compound & symmetry & method & remark & result \\
\hline
LiNiAlF6 & No. 150 & PBE+U & - & ΔEf -3.23 eV/atom \\
InAlO3 & No. 161 & PBE & without LO-TO splitting & highest-frequency Γ mode without LO–TO splitting 656 cm-1 \\